Simulation summary

| compound | symmetry | case | theory | remark | result |
|---|---|---|---|---|---|
| the gas-phase ion-pair formation e⁻ + Sr(O2CH)2 → Sr(O2CH)⁺ + O2CH⁻ + e⁻ | - | - | CCSD(T)//ωB97X-D3(BJ) | not checked against measurements | thermochemical threshold at 0 K 7.32 eV |
| alpha-quartz SiO2 | P3221 | Sn on Si's site next to interstitial O, charge 0, C1 symmetry, atom: the defect's O, with 1 O and 1 Sn as neighbours | DFT (r2SCAN) | - | angle between the adjacent O–O and O–Sn bonds 85 ° |
| the reaction CH2CH* → CH2C* + H* on W(110) | - | - | RPBE//rev-vdW-DF2 | - | forward activation barrier from the adsorbed reactant 0.64 eV |
| Co₂CaSi₂ | I4/mmm | (100) top surface, current in that plane and perpendicular to [010], single crystal with fully diffuse surfaces | r2SCAN + a Boltzmann size-effect model | not checked against measurements; its bulk resistivity comes from a calculation that missed its lab check | resistivity at 295 K for a film thickness of 5 nm 16.9 μΩ·cm; resistivity at 295 K for a film thickness of 10 nm 13.0 μΩ·cm; resistivity at 295 K for a film thickness of 20 nm 10.6 μΩ·cm |
| InGaZnO4 | P2/m | P on O's site, with its cations ordered, on the O site with 3 In + 1 Zn neighbours at a mean 2.12 Å, net spin 0 μB at charge +7 and 1 μB at charge +6, in a metastable form at charge +6 | HISS | it has rearranged away from the named sites; one charge is never the lowest (negative U); an unsure charge correction; such values missed their lab check | vertical excitation energy from the defect level to the CBM, initial charge state +6 3.11 eV; vertical optical emission energy, defect to valence band, charge +6 before capture 0.93 eV |
| bare monoclinic HfO2(-111) | - | ordered monolayer of the phosphonic acid C18H39O3P (R-PO(OH)2 → RPO3H* + H*, R = octadecyl, H* on a surface anion), 4.58 molecules per nm², 2 per cell | r2SCAN+rVV10 on rev-vdW-DF2 geometries | this kind of calculation missed its lab check; such changes were mostly too negative; a proton has passed between the heads, so the equation gives their average form | surface-dipole contribution to the work function change on coating (vacuum-level step, no band bending) -1.24 eV |
| Ir | Fm-3m | N interstitial (Nᵢ), most stable site, N next to 4 Ir, N taken from N2 gas | DFT (r2SCAN) | this method missed its lab check on heats of solution | energy of solution ΔE_sol (ZPE not included) 2.95 eV; dissolution energy including zero-point vibrational energy 3.01 eV |
| 4H-SiC(0001), with one H on each top Si atom, after replacing 9.2 H per nm² by F | - | removal of one surface atom as CF4(g), 0.98 nm² cell | HSE06//r2SCAN+rVV10 | not checked against measurements; a rebuilt layer, which a real surface needn't reach; an upper bound; on the hexagonally stacked one of this polytype's two terraces | lowest-energy removal cost among the sites examined, any ligands taken off the surface 14.57 eV |
| clean Cu(111) | - | reaction tBuCOOH → C5H9O2* + H* (by C-H scission; tBuCOOH = pivalic acid), 0.88 nm² cell | r2SCAN+rVV10 | this method missed its lab check on barriers | activation barrier relative to the adsorbed state 1.59 eV; apparent barrier (transition state vs. separated reactants) 0.76 eV |
| gaseous Te(iPr)Cl | - | name: chloro(isopropyl)tellurium | binary-encounter-Bethe (BEB) theory on Hartree-Fock orbitals with an ωB97M-V threshold | not checked against measurements | electron collisional ionisation rate coefficient in a Maxwellian plasma with kT_e = 2 eV 7.8e-16 m³/s; electron collisional ionisation rate coefficient in a Maxwellian plasma with kT_e = 3 eV 4.9e-15 m³/s; electron collisional ionisation rate coefficient in a Maxwellian plasma with kT_e = 5 eV 2.7e-14 m³/s; electron collisional ionisation rate coefficient in a Maxwellian plasma with kT_e = 10 eV 1.2e-13 m³/s |
| reaction Ru(chd)(CO)3* → Ru(CO)3* + chd* on Ru(10-11) | - | chd: 1,3-cyclohexadiene | harmonic transition-state theory on r2SCAN+rVV10//rev-vdW-DF2 | the same calculation in rev-vdW-DF2 missed its lab check on barriers; the saddle has no imaginary mode on a rigid slab; the barrier may be too low, as DFT didn't follow the whole path; an earlier saddle may be higher | log10 of the rate constant of the forward reaction in s⁻¹ at 200 °C 9.6; log10 of the rate constant of the forward reaction in s⁻¹ at 300 °C 10.1; log10 of the rate constant of the forward reaction in s⁻¹ at 400 °C 10.5; base-10 logarithm of the reactive sticking coefficient at 300 °C 0.0 |
| appearance of Cl⁺ from gaseous SiCl₃(OSiH₃) under electron impact (co-products: SiCl₂(OSiH₃) + 2 e⁻) | - | - | PBE0-D3(BJ)//ωB97X-D3(BJ) | not checked against measurements | thermochemical threshold at 0 K 17.67 eV |
| Si | Fd-3m | in tension along [221], other stresses relaxed | DFT (r2SCAN) | - | elastic strain energy per atom under a tensile strain of 15% 206.0 meV per atom; elastic strain energy per atom under a tensile strain of 17.5% 266.6 meV per atom; elastic strain energy per atom under a tensile strain of 20% 330.0 meV per atom; elastic strain energy per atom under a tensile strain of 22.5% 394.2 meV per atom; elastic strain energy per atom under a tensile strain of 25% 457.9 meV per atom; elastic strain energy per atom under a tensile strain of 27.5% 513.2 meV per atom |
| fluorinated α-Al2O3(0001), with 15.3 F per nm² | - | reaction Al* + 3 F* + 2 Hhfac(g) → Al vacancy + AlF(hfac)2(g) + 2 HF(g) at a top Al atom (originally bonded to 3 O and 3 F), 1.37 nm² cell | HSE06-D3(BJ)//r2SCAN+rVV10 | r2SCAN+rVV10 missed its lab check on which materials etch | overall reaction energy per atom removed 3.57 eV |
| amorphous InZnO_x (In/Zn = 1/3) | - | O atom (neighbours Zn at 1.92 Å (which has 4 O), In at 2.09 Å (6 O), In at 2.15 Å (5 O)), defect-free, quenched sample 1, 1 eV broadening, energy scale calibrated to ZnO's measured peak | r2SCAN with half a core hole | such values missed their lab check; a learned potential made the glass | X-ray absorption onset E_onset at the O K edge (0.25 Mb criterion) 531.31 eV; O K-edge absorption centroid position in the 528–548 eV window 538.47 eV; 1st peak energy in O K-XANES (of 3 peaks) 533.1 eV; E_peak (O K-edge XAS, 2nd of 3 peaks) 536.3 eV; energy position of peak 3 of 3 in the O K-edge absorption spectrum 538.8 eV |
| β-Si3N4(0001) with 6.0 NH2 and 6.0 NH per nm² | - | C atom (in C10H24MoN3; bonded to 3 H and C; one of 6 alike) of the adsorbed product of the step N-H* + Mo(NtBu)2(NMe2)2 → N-Mo(NtBu)2(NMe2)* + HNMe2, coverage 0.67 per nm² | r2SCAN ΔSCF on r2SCAN+rVV10 geometries | its lab check passed, but had no case like this; the product may have lower forms | C 1s XPS peak position on a binding-energy scale zeroed at the adsorbate-free surface's vacuum level and calibrated with one measured line 289.14 eV |
| hydrogenated amorphous SiC with 42 atomic percent hydrogen (simulated as Si₄₀C₄₄H₆₀) | - | one N2 molecule | r2SCAN+rVV10 | not checked against measurements; the glass is a bond-switching model | dissolution energy at the most favourable site (referenced to the free gas, negative for binding, 5-cell median) 0.01 eV; incorporation energy with zero-point correction at the most stable site (from the free gas, negative if exothermic, median over 5 cells) 0.05 eV |
| otherwise clean Si(111)-2×2 with adatoms | - | reaction Cl* + H* → HCl(g) (recombinative desorption) at an adatom and the nearest rest atom (Ge-Cl and Ge-H), 1.54 nm² cell | r2SCAN+rVV10 | not checked against measurements | ΔE_rxn (separated products) 1.65 eV; ΔE_rxn (adsorbed products, before desorption) 1.65 eV; desorption energy E_des (gaseous product) -0.01 eV |
| SiBrN(CH₃)₂* → SiN(CH₃)₂* + Br* on the Si-terminated NbSi₂(10-12) surface | - | - | rev-vdW-DF2 | not checked against measurements | ΔE_rxn (species adsorbed separately) -0.36 eV |
| Si₃₀C₁₀O₅₅H₃₀ model of organosilicate glass (SiCOH) with a methyl-to-silicon ratio of 1:3 | - | one Cl2 molecule | transition-state theory on r2SCAN on r2SCAN+rVV10 geometries | not checked against measurements; the glass is a bond-switching model; uncertain by an order of magnitude or more; a real film may be far more permeable; in some cells a lower path may be missing, or the top is approximate, as no saddle converged | log10 of the permeability coefficient in mol/(m·s·Pa) at infinite dilution and 200 °C, median over 5 simulation cells -24.9; log10 of the permeability coefficient in mol/(m·s·Pa) at infinite dilution and 400 °C, median over 5 simulation cells -22.0 |
| ZrO₂:(Al,F) in the polar Pca2₁ phase, 12.5% cation-site Al and 6.25% anion-site F | - | stress-free, one quasi-random Zr28Al4O60F4 cell, single domain, axis 1 the long one and 3 along the polarization as counted from fluorite | DFT (r2SCAN) | not checked against measurements; the polar phase is strongly distorted; a more distorted form of the stress-free polar phase is lower | elastic stiffness coefficient c11 (Voigt notation) 224 GPa; elastic stiffness coefficient c22 (Voigt notation) 367 GPa; elastic stiffness coefficient c33 (Voigt notation) 348 GPa; elastic stiffness coefficient c23 (Voigt notation) 138 GPa; elastic stiffness coefficient c13 (Voigt notation) 57 GPa; elastic stiffness coefficient c12 (Voigt notation) 108 GPa |
| amorphous InGaO_x (In/Ga = 1/1) | - | Ga atom (with a share of the trapped electrons; neighbours O at 1.87, 1.88 and 2.03 Å; nearest metal In at 2.68 Å; 3.89 Å from the defect) at interstitial H (charge -1; as a hydroxyl; nearest metals Ga at 2.4 Å, Ga at 2.5 Å, Ga at 2.5 Å, Ga at 2.8 Å and In at 2.9 Å) | DFT (r2SCAN) | not checked against measurements; a learned potential made the glass; it may ionize in a larger cell; metals trap two of the electrons, and in HSE06 such forms are almost never as stable as charge +1; includes a lasting rearrangement of the glass; without the cell's charged background, about 0.2 eV higher per unit of positive charge; with the core hole its sign may differ | Ga 1s binding energy shift in the initial-state approximation, relative to the Ga mean in the pristine film -0.45 eV; Ga 1s binding energy shift in the initial-state approximation, relative to the same atom without the defect -0.18 eV |
| t-ZrO₂:Sb (P42/nmc) with 18.8% Sb on the cation sublattice and 4.69% charge-compensating V_O on the O sublattice | - | stress-free, one quasi-random Zr26Sb6O61 cell | r2SCAN+rVV10 | the tetragonal cell is distorted, and is tetragonal only on average | mean qB(Sb) 2.00 e; mean qB(Zr) 2.69 e; mean qB(O) -1.34 e |
| dissociation of adsorbed C₂H₂ into 2 adsorbed CH on Rh(111) at a Si precoverage of 15.9 nm⁻² | - | 1.01 nm² cell | r2SCAN+rVV10//rev-vdW-DF2 | the same calculation in rev-vdW-DF2 missed its lab check on clean surfaces' barriers; the slab's lower magnetic state isn't used; the clean surface's value is doubtful | TS energy shift, covered minus clean surface, gas-referenced 1.07 eV |
| fluorinated β-Ga2O3(010), with 11.6 F per nm² | - | reaction Ga(NH3)* + NH3(g) → Ga(NH3)2* at a top Ga atom (originally bonded to 3 F and 2 O), 1.37 nm² cell | ωB97M-V//r2SCAN+rVV10 | not checked against measurements; a state may be metastable; the surface is metastable, as it has a lower form | reaction energy of the ligand uptake step -0.24 eV |
| adsorbed CH₃C(N)N on Al/Co-terminated CoAl(110) | - | - | r2SCAN+rVV10//rev-vdW-DF2 | the same calculation in rev-vdW-DF2 missed its lab check; the slab's lower magnetic state isn't used | formation energy taking CH₄(g), NH₃(g) and H₂(g) as reference states 2.02 eV |
| the gas-phase reaction NiI2 → NiI + I | - | - | CCSD(T)//PBE0-D3(BJ) | spin-orbit coupling is treated only roughly; the program warned about an electronic state | bond dissociation enthalpy at 298 K 221.8 kJ mol⁻¹ |
| polar o-phase ZrO₂ with Ce replacing 12.5% of the cations plane by plane, in adjacent cation planes normal to its a axis | - | stress-free, Zr28Ce4O64 cell, uniform polarization reversal through the tetragonal structure | r2SCAN+rVV10 | - | mean anion displacement between the two polarization states, relative to the cations 0.560 angstrom; Z* of an anion averaged over its travel -1.95 e |
| Mo(110)-(2×1)-O (θ = 1/2, 3-fold hollow sites) | - | F atom (bonded to 3 Mo of the surface; one of 2 alike) of reacted MoF6 (split into F4Mo (on Mo and O) and 2 × F (on Mo)), coverage 0.89 per nm² | r2SCAN ΔSCF on r2SCAN+rVV10 geometries | not checked against measurements; other products may be lower | F 1s core-level shift (CLS) from F bound to Mo in gas-phase MoF₆ after conversion to the vacuum scale by adding the adsorbate-free surface's work function -3.48 eV; initial-state component of the F 1s binding energy shift with respect to F bound to Mo in gaseous MoF₆, vacuum-referenced by adding the adsorbate-free surface's work function -0.63 eV; final-state contribution to the F 1s core-level shift relative to F bonded to Mo in gas-phase MoF₆, with the work function of the adsorbate-free surface added -2.85 eV |
| vapor-phase ligand metathesis of GeCl₄ with Al(C₂H₅)₃ giving GeCl₃CH₂CH₃ and Al(C₂H₅)₂Cl | - | - | ωB97X-D3(BJ) | - | activation entropy at 298 K and 1 bar relative to the separated reactants on the singlet surface -194.3 J/(mol K); ZPVE term in the enthalpy barrier for the singlet channel with respect to infinitely separated reactants 8.3 kJ mol⁻¹ |
| SiO₂ on Si₀.₇₅Ge₀.₂₅(001) pseudomorphic to Si | - | Si dangling bond (backed by two Si and one Ge, a centre of the Pb family) near the interface, 0.9 Å into the Si0.75Ge0.25 from interface 1, total charge 0, reaction: Si• + HF → Si-F + H | LC-ωPBE | one path at one site in one model; the released atom ends up bonded, not free; not checked against measurements | formation energy of the initial state from the neutral dangling bond and gas-phase HF -0.19 eV; energy of the transition state with respect to the neutral dangling bond plus free HF 1.56 eV; energy of the separated products relative to the separated reactants 0.16 eV |
| N3≡Al• dangling bond near the Si₃N₄/polar Al₀.₂₅Ga₀.₇₅N interfaces | - | 0.7 Å into the Al0.25Ga0.75N from interface 1, the metal face, (0001), of Al0.25Ga0.75N against Si3N4, total charge +1, reaction: Al-H + H on an anion → bare Al + H2 | HISS | one path at one site in one model; not checked against measurements | forward reaction barrier 1.15 eV; reverse activation energy 0.19 eV; reaction energy 0.96 eV |